the gas-phase reaction TiCl3(NMe2) → TiHCl3 + MeN=CH2 | transition-state theory on ωB97M(2)//PBE0-D3(BJ) (remark: not checked against measurements; the saddle lies below the separated products) | decadic logarithm of k∞ in s⁻¹ at a temperature of 200 °C -11.5 | decadic logarithm of k∞ in s⁻¹ at a temperature of 300 °C -7.2 | decadic logarithm of k∞ in s⁻¹ at a temperature of 400 °C -4.1
gas-phase reaction SnH3(OtBu) → SnH2 + tBuOH | transition-state theory on r2SCAN-D4//PBE0-D3(BJ) (remark: not checked against measurements) | decadic logarithm of k∞ in s⁻¹ at a temperature of 200 °C -6.2 | decadic logarithm of k∞ in s⁻¹ at a temperature of 300 °C -2.8 | decadic logarithm of k∞ in s⁻¹ at a temperature of 400 °C -0.4
the gas-phase reaction V(NMe2)4 → VH(NMe2)3 + MeN=CH2 | transition-state theory on ωB97M(2)//PBE0-D3(BJ) (remark: not checked against measurements) | decadic logarithm of k∞ in s⁻¹ at a temperature of 200 °C -8.7 | decadic logarithm of k∞ in s⁻¹ at a temperature of 300 °C -4.8 | decadic logarithm of k∞ in s⁻¹ at a temperature of 400 °C -2.0
the gas-phase reaction Ga(OMe)3 → GaH(OMe)2 + HCHO | transition-state theory on ωB97M(2)//PBE0-D3(BJ) (remark: not checked against measurements) | decadic logarithm of k∞ in s⁻¹ at a temperature of 200 °C -6.5 | decadic logarithm of k∞ in s⁻¹ at a temperature of 300 °C -3.0 | decadic logarithm of k∞ in s⁻¹ at a temperature of 400 °C -0.5
gas-phase reaction Zr(nBu)(NMe2)3 → ZrH(NMe2)3 + C4H8, C4H8: 1-butene | transition-state theory on ωB97M(2)//PBE0-D3(BJ) (remark: not checked against measurements) | decadic logarithm of k∞ in s⁻¹ at a temperature of 200 °C -1.7 | decadic logarithm of k∞ in s⁻¹ at a temperature of 300 °C 0.8 | decadic logarithm of k∞ in s⁻¹ at a temperature of 400 °C 2.6
gas-phase reaction V(OEt)4 → VH(OEt)3 + MeCHO | transition-state theory on r2SCAN-D4//PBE0-D3(BJ) (remark: not checked against measurements; the saddle lies below the separated products) | decadic logarithm of k∞ in s⁻¹ at a temperature of 200 °C -8.6 | decadic logarithm of k∞ in s⁻¹ at a temperature of 300 °C -4.8 | decadic logarithm of k∞ in s⁻¹ at a temperature of 400 °C -2.0
gas-phase reaction GeH3(iBu) → GeH4 + Me2C=CH2 | transition-state theory on ωB97M(2)//PBE0-D3(BJ) (remark: not checked against measurements) | decadic logarithm of k∞ in s⁻¹ at a temperature of 200 °C -28.9 | decadic logarithm of k∞ in s⁻¹ at a temperature of 300 °C -21.5 | decadic logarithm of k∞ in s⁻¹ at a temperature of 400 °C -16.3
gas-phase reaction GeCl3(NEtMe) → GeHCl3 + MeN=CHMe | transition-state theory on CCSD(T)//PBE0-D3(BJ) (remark: not checked against measurements) | decadic logarithm of k∞ in s⁻¹ at a temperature of 200 °C -18.3 | decadic logarithm of k∞ in s⁻¹ at a temperature of 300 °C -12.8 | decadic logarithm of k∞ in s⁻¹ at a temperature of 400 °C -8.9
the gas-phase reaction SiH3(NHEt) → SiH2 + EtNH2 | transition-state theory on PBE0-D3(BJ) (remark: not checked against measurements; the saddle lies below the separated products) | decadic logarithm of k∞ in s⁻¹ at a temperature of 200 °C -17.3 | decadic logarithm of k∞ in s⁻¹ at a temperature of 300 °C -12.0 | decadic logarithm of k∞ in s⁻¹ at a temperature of 400 °C -8.2
gas-phase reaction BCl2(NEt2) → BCl2(NHEt) + C2H4 | transition-state theory on ωB97M-V//PBE0-D3(BJ) (remark: not checked against measurements) | decadic logarithm of k∞ in s⁻¹ at a temperature of 200 °C -24.0 | decadic logarithm of k∞ in s⁻¹ at a temperature of 300 °C -17.3 | decadic logarithm of k∞ in s⁻¹ at a temperature of 400 °C -12.6
gas-phase reaction SiH3(nPr) → SiH4 + propene | transition-state theory on CCSD(T)//PBE0-D3(BJ) (remark: not checked against measurements) | decadic logarithm of k∞ in s⁻¹ at a temperature of 200 °C -22.6 | decadic logarithm of k∞ in s⁻¹ at a temperature of 300 °C -16.4 | decadic logarithm of k∞ in s⁻¹ at a temperature of 400 °C -12.0
gas-phase reaction Mo(OMe)6 → MoH(OMe)5 + HCHO | transition-state theory on r2SCAN-D4//PBE0-D3(BJ) (remark: not checked against measurements) | decadic logarithm of k∞ in s⁻¹ at a temperature of 200 °C -10.3 | decadic logarithm of k∞ in s⁻¹ at a temperature of 300 °C -6.2 | decadic logarithm of k∞ in s⁻¹ at a temperature of 400 °C -3.3